Computed values

Within PET-MAD-S 1.6 (machine-learned potential), Sc2InAlN4 in Pmmm (remark: without LO-TO splitting) is found to have an ω_max(Γ) of 666 cm-1.

ZrGeN2 in P4/mmm was studied in DFT (PBEsol) (remark: without LO-TO splitting), where its ω_max(Γ) equals 457 cm-1.

Within SevenNet-0 (machine-learned potential), K2Sn2Si2O7 in P-3m1 (remark: without LO-TO splitting) is found to have an ω_max(Γ) of 941 cm-1.

SnGeS2 in Cm was studied in DFT (PBEsol) (remark: without LO-TO splitting), where its ω_max(Γ) equals 235 cm-1.

Nb2Se8I in I422 was studied in PET-MAD-S 1.6 (machine-learned potential) (remark: without LO-TO splitting), where its ω_max(Γ) equals 294 cm-1.

AlB3N4 in Pmm2 (P = 1.5 GPa) was studied in MACE-MPA-0+D3(BJ) (machine-learned potential) (remark: without LO-TO splitting), where its ω_max(Γ) equals 1480 cm-1.

Within PET-MAD-S 1.6 (machine-learned potential), In4SeS3 in Pm (remark: doubtful: it relaxed to a cell whose proportions differ from the given one's by over 8%; without LO-TO splitting) is found to have an ω_max(Γ) of 327 cm-1.

Within DFT (PBEsol), Mg2GaVP4 in I-4 (ε_biax = +1% in the (100) plane) (remark: without LO-TO splitting) is found to have an ω_max(Γ) of 418 cm-1.

Within DFT (r2SCAN), WB4 (tungsten tetraboride) in Immm (remark: without LO-TO splitting) is found to have an ω_max(Γ) of 863 cm-1.

Within DFT (PBEsol), Sb5Al3P4As4 in P1 (remark: without LO-TO splitting) is found to have an ω_max(Γ) of 435 cm-1.

Within PBEsol+U, a sheet of VS2 (remark: without LO-TO splitting) is found to have an ω_max(Γ) of 455 cm-1.

Ba2SeS in P4/mmm was studied in DFT (PBEsol) (remark: without LO-TO splitting), where its ω_max(Γ) equals 147 cm-1.

Within PET-MAD-S 1.6 (machine-learned potential), CdPb3STe3 in Pmm2 (remark: without LO-TO splitting) is found to have an ω_max(Γ) of 207 cm-1.

SnSiO4 in P21/c (at 8 GPa) was studied in DFT (PBEsol) (remark: without LO-TO splitting), where its ω_max(Γ) equals 859 cm-1.

TiNbSi2 in Pmmm was studied in DFT-LDA (remark: without LO-TO splitting), where its ω_max(Γ) equals 407 cm-1.

Within PET-OMat-S (machine-learned potential), MnFeGe2 in P6/mmm (remark: without LO-TO splitting) is found to have an ω_max(Γ) of 351 cm-1.

Ga8P7Sb in Cm was studied in PET-OMat-S (machine-learned potential) (remark: without LO-TO splitting), where its ω_max(Γ) equals 363 cm-1.

Within DFT (r2SCAN), cubic tricesium hexafluoroaluminate in Fm-3m (ε = +1% along [110], all other strain components zero) (remark: without LO-TO splitting) is found to have an ω_max(Γ) of 566 cm-1.

Within PET-OMat-S (machine-learned potential), SrAl2Te4 in I422 (lattice fixed to that of BaAl2Te4) (remark: without LO-TO splitting) is found to have an ω_max(Γ) of 337 cm-1.

Within PBE+D3(BJ), L12 NbRu3 in Pm-3m (ε_biax = -2.4% in the (001) plane) (remark: without LO-TO splitting) is found to have an ω_max(Γ) of 229 cm-1.

Within PET-OMAD-S (machine-learned potential), Hg2SSe in P3m1 (remark: without LO-TO splitting) is found to have an ω_max(Γ) of 242 cm-1.

Al6P5As in P-4m2 (P = 1 GPa) was studied in DFT (PBEsol) (remark: without LO-TO splitting), where its ω_max(Γ) equals 478 cm-1.

Within DFT (PBEsol), B6N5P in R3 (remark: without LO-TO splitting) is found to have an ω_max(Γ) of 1088 cm-1.

Within MACE-MPA-0 (machine-learned potential), CaTiO3 in Pm-3m (on the lattice of PbTiO3) (remark: without LO-TO splitting) is found to have an ω_max(Γ) of 492 cm-1.

Within SevenNet-l3i5+D3(BJ) (machine-learned potential), Pb2TiSnO6 in P4/mmm (remark: without LO-TO splitting) is found to have an ω_max(Γ) of 733 cm-1.

RuAsN in Pmn21 was studied in DFT (PBEsol) (remark: without LO-TO splitting), where its ω_max(Γ) equals 617 cm-1.

Within MACE-MPA-0 (machine-learned potential), In5ScN6 in Pmm2 (lattice fixed to that of In5AlN6) (remark: without LO-TO splitting) is found to have an ω_max(Γ) of 625 cm-1.

Within DFT (PBEsol), ScAl3O6 in R3 (remark: without LO-TO splitting) is found to have an ω_max(Γ) of 710 cm-1.

Within DFT (PBE), TaO2F in P4/mmm (remark: without LO-TO splitting) is found to have an ω_max(Γ) of 513 cm-1.

Within PET-OMAD-S (machine-learned potential), Al3P2As in P-3m1 (remark: without LO-TO splitting) is found to have an ω_max(Γ) of 330 cm-1.

GeSiO4 in P21 (-1.5% biaxial strain in the (001) plane) was studied in DFT (r2SCAN) (remark: without LO-TO splitting), where its ω_max(Γ) equals 1155 cm-1.

YInGa2O6 in P-3m1 was studied in SevenNet-l3i5+D3(BJ) (machine-learned potential) (remark: without LO-TO splitting), where its ω_max(Γ) equals 652 cm-1.